First-principles data

* C (Fd-3m), Au on C's site, charge -1, spin 1, about C3v symmetry, nucleus: Au with 6 C at 1.89 to 2.54 Å, part of the defect and with the most spin: DD-PBE0 on HSE06 geometries (remark: transition-metal guests' couplings missed their lab check; the orbital term is left out, and may be large) isotropic hyperfine parameter a for ¹⁹⁷Au -57.3 MHz, gold-197 anisotropic hf parameter b (A∥ = a + 2b) -18.5 MHz